When a cluster of 2 Ru atoms on a WS2 monolayer (unreacted with the surface) is calculated with r2SCAN+rVV10 (remark: this method missed its lab check; rests on an intact structure that is metastable against reacting with the surface), the energy of the heaped or upright form less the flat-lying form is 0.87 eV.
We ran GGA-PBEsol on a 6-atom Cu cluster on a free monolayer of MoS2, with one top S in 16 missing (unreacted with the surface) (remark: the same calculation in r2SCAN+rVV10 missed its lab check; the flat form isn't level) and found that its energy of the heaped or upright form less the flat-lying form is -1.20 eV.